Computed values

Formula & Theory & Remark & Result \\
\hline
Co/Au(100) (single adatom) & transition-state theory on r2SCAN+rVV10 & this method missed its lab check on barriers; the prefactor is assumed, and may be tenfold off & atomic exchange rate per path, adatom with surface atom, at 25 °C 2.5e+08 s⁻¹; atomic exchange rate per path, adatom with surface atom, at 100 °C 1.8e+09 s⁻¹; atomic exchange rate per path, adatom with surface atom, at 250 °C 1.7e+10 s⁻¹; atomic exchange rate per path, adatom with surface atom, at 400 °C 6e+10 s⁻¹ \\
a single Ta adatom on Al(111) under 3% of biaxial tension & transition-state theory on r2SCAN+rVV10 & not checked against measurements; the prefactor is assumed, and may be tenfold off; only a scale, as the barrier is under 3 kT & atomic exchange rate per path, adatom with surface atom, at 400 °C 1e+12 s⁻¹ \\